1. β-Si3N4 (0001) facet functionalized with NH2 at 6.0/nm² and NH at 6.0/nm², Cl atom (in ClF, which has no bond to the surface; bonded to F) of reacted ClF3 (split into ClF2 (with no bond to the surface) and F (on N)), adsorbate coverage of 0.67 per nm²: r2SCAN+rVV10 (remark: other products may be lower) d_Cl-F 1.76 Å, height h above the top non-H atom of the adsorbate-free slab 1.9 Å
2. amorphous Al2O3 with 7.2 OH groups/nm², Cl atom (in ClF; bonded to F, and to O of the surface; accepting an H bond from O) of reacted ClF3 (split into ClFO (with O from the slab, with no bond to the surface) and 2 × F (on Al)), adsorbate coverage of 0.90 per nm²: r2SCAN+rVV10 (remark: one small patch, and a learned potential made the glass; the surface is metastable, as it has a lower form; other products may be lower) d_Cl-F 1.69 Å, r(Cl_ads–O_surf) 1.52 Å, length of the hydrogen bond accepted from oxygen, measured between H and the acceptor 2.32 Å, height h above the top non-H atom of the adsorbate-free slab 0.1 Å